First-principles data

* bixbyite indium oxide, titanium on the indium site complexed with carbon on the oxygen site (TiIn–CO), in its lowest form at each charge: DFT-r2SCAN (remark: not checked against measurements) E(2+/+) - E_VBM 1.67 eV, linear pressure coefficient of ε(+2/+1) − E_VBM -20 meV/GPa, pressure dependence of the (+2/+1) level depth below E_C, d(E_C − E_T)/dP 54 meV/GPa
* [Hf(C6H4O2)(H2O)6]²⁺ = [Hf(C6H4O2)(OH)(H2O)4]⁺ + H2O + H⁺ (aqueous), ligand, in any protonation state: catecholate: ωB97M-V/SMD//B3LYP-D4 with no outer waters and a literature proton hydration energy (remark: this method missed its lab check; the method's mean absolute error on like measurements is 4.1 log units) acid dissociation constant (pKa) at 25 °C -4.3, standard Gibbs free energy change for the reaction at 25 °C -24.8 kJ/mol
* all-amorphous Al2O3-on-SiO2 stack, Si atom (bonded to 3 O at 1.63 to 1.67 Å and 1 Si at 2.37 Å; 1.4 Å from the defect's centre; 2.5 Å into the amorphous SiO2 from the interface) at an O vacancy (charge 0; 3.1 Å into the amorphous SiO2 from the interface) in a stack: r2SCAN ΔSCF on HSE06 geometries (remark: atoms' shifts narrowly missed their lab check; one small model of the interface; the frozen core made Si's shifts 12% too large in test molecules) core-level shift (CLS) of Si 2p from its mean binding energy inside the pristine (defect-free) amorphous SiO2 -0.58 eV
* Ga vacancy-H complex in the near-interface region of Al2O3 on (0001) GaN, 0.8 Å into the GaN from interface 1, the Ga face, (0001), of GaN against Al2O3: DFT-r2SCAN (remark: one site in one model; not checked against measurements) H binding energy at fixed charge state q = -1 (free-atom reference, positive = bound) 4.85 eV, E_b vs. free H atom (E_F = E_v + E_g/2 in GaN, > 0 if bound) 4.85 eV
* single Rh adatom at a type-A step edge (square microfacet) of Ag(111): r2SCAN+rVV10 (remark: this method missed its lab check on barriers; the adatom is metastable, as it's lower once it enters or rearranges the surface) terrace hopping barrier, upper terrace 0.084 eV, E_d for hopping along the lower side of the step edge 0.508 eV, interlayer hopping barrier E_a, upper step edge → lower terrace 0.723 eV, step-edge (Ehrlich–Schwoebel) barrier for interlayer hopping, descent saddle minus terrace saddle 0.625 eV, E_ex for descent of the step (from the upper edge) 0.111 eV, excess energy of the exchange-descent transition state over the terrace-diffusion transition state 0.014 eV
* reaction AlCl3* → AlCl2* + Cl* on Al-terminated γ-TiAl(110) precovered with 6.6 I per nm², 1.37 nm² cell: harmonic transition-state theory on rev-vdW-DF2 (remark: this method missed its lab check on clean surfaces' barriers; the barrier may be far too high, as the path may not begin at the reactant's lowest pose; the surface itself rearranges; may include a further rebuilding of the surface; any barrier to entering the layer is left out; may be too fast, as any rise to the separated fragments isn't counted) common logarithm of the reaction probability per surface collision from the gas phase at 300 °C, layer blocking not included -5.6
* decomposition of SiH3N(CH3)2* to SiH2N(CH3)2* + H* over silicon-terminated tetragonal MoSi2(112) with preadsorbed molybdenum (19.4 atoms/nm²), 1.24 nm² cell: harmonic transition-state theory on RPBE//rev-vdW-DF2 (remark: the surface itself rearranges; the layer rearranges into a lower form than its reference; an adsorbed state may be short-lived; it may split as it lands; the barrier may be far too high, as the top wasn't joined to the reactant; no saddle, as the path falls straight to the products; may be too fast, as any rise to the separated fragments isn't counted; further bonds break past the saddle) log10 k_f(200 °C) in s⁻¹ 6.6, log10 k_f(300 °C) in s⁻¹ 7.8, log10 k_f(400 °C) in s⁻¹ 8.6
* near-interfacial O vacancy in the HfO2/GaAs(001) heterostructure (Ga-terminated substrate), 2.3 Å into the amorphous HfO2 from interface 2, the lower cation-terminated (001) face of GaAs against HfO2, at a site bonded to 3 Hf: DFT-HSE06 (remark: one site in one model; the defect moves or rebonds away from this site; a charge may be bound only by the small cell) spin-only total magnetic moment of the supercell, charge state +1 1 μB, closest Hf–Hf distance across the vacancy at charge +1 3.20 Å, largest atomic Hirshfeld spin population, on Hf, charge state +1 0.43 μB
* cubic TiC (titanium carbide) (Fm-3m, cubic), iridium on the titanium site (IrTi): optB86b-vdW on r2SCAN geometries (remark: not checked against measurements) dissolution energy of Ir with elemental bulk Ir and Ti as reference states 3.68 eV
* MFM capacitor of tetragonal (P4mm) PbZr0.5Ti0.5O3 (001) with its VN(001) top and bottom electrodes shorted, 17 cation planes thick, ending in (Zr,Ti)O2, ordered alloy, rock-salt VN strained to fit the film, abrupt single-domain model: RPBE on r2SCAN+rVV10 geometries (remark: not checked against measurements; sensitive to spin; carriers spilled into the film in r2SCAN+rVV10, so barriers and fields reflect a pinned band edge, not the interface) out-of-plane electric field E_z inside the film (negative if antiparallel to P) -2.1 MV/cm
* gas-phase adduct of Hf(CH3O)3F with CH3OH preceding protonolysis to Hf(CH3O)4 and HF, singlet: ωB97X-D3(BJ) r(H–F) for the bond made in the reaction 3.30 Å, MBO of the H–F bond that forms in the reaction 0.00
* pseudomorphic Si0.5Ge0.5 layer on the Si(001) substrate, Ge atom (bonded to 3 Si at 2.38 to 2.40 Å and 1 Ge at 2.43 Å; 3.8 Å from the defect's centre; 0.7 Å into the Si0.5Ge0.5 from the interface) at a Ge vacancy (charge 0; 3.5 Å into the Si0.5Ge0.5 from the interface) in a stack: PBEsol ΔSCF on HSE06 geometries (remark: atoms' shifts narrowly missed their lab check; one small model of the interface) XPS binding-energy shift of Ge 2p from the same atom's defect-free value -0.13 eV, initial-state term of ΔE_B(Ge 2p) relative to the same atom in the defect-free model -0.07 eV, Ge 2p ΔBE, final-state part (with defect minus without, same atom) -0.06 eV
* bulk AlSb (F-43m) in which 3.12% of the antimony sites are occupied by silicon (impurity density 5.4×10²⁰ cm⁻³), periodic array of neutral dopants, at the undoped r2SCAN+rVV10 lattice, no spin-orbit coupling: LAK on r2SCAN geometries (remark: the same calculation in HSE06 missed its lab check) rigid-band optical mass of the undoped host at the same hole density 0.421 m_e, bare plasma energy for the same number of holes in the rigid bands of the undoped host 1.32 eV
* initially clean Mo(110) surface with H at a coverage of 4.8 × 10¹⁴ cm⁻², recoil ejection of MoH from the surface, kick along the outward normal to the group MoH as a whole with ligands that it shared with its neighbours, which has 10 Mo-Mo, 1 Mo-H and 2 H-Mo bonds to the surface and whose Mo lies 1.10 Å below the highest atom, 0.84 nm² cell at 0 K, one trajectory after a recoil of 7.958 eV, the departing fragment being the kicked atoms with any ligands that hung on them, less any that have broken away: r2SCAN molecular dynamics largest surface-ward force on the departing fragment 3.06 eV/Å, rise of the departing fragment at the peak restoring force 0.54 Å
* orthorhombic IrSi (iridium monosilicide) (Pnma, orthorhombic), isolated 1.94 nm thick (100) slab, 21 atomic layers, both faces Si-terminated and cut 1.00 Å above the next Ir layer: PBEsol on rescaled r2SCAN geometries (remark: not checked against measurements) excess energy with respect to bulk at 0 K 0.257 eV/atom, energy relative to bulk, normalised to the nominal surface area (T = 0 K) 2.85 J/m2
* SiH2Cl adsorbed on Si-terminated NbSi2(10-12) precovered with 6.5 Br per nm², 1.53 nm² cell: optB88-vdW//rev-vdW-DF2 (remark: the same calculation in rev-vdW-DF2 missed its lab check on clean surfaces; the surface itself rearranges) energy of formation from SiH4(g), HCl(g) and H2(g) -0.74 eV, change in adsorption energy relative to the clean surface (positive = weaker binding) 0.86 eV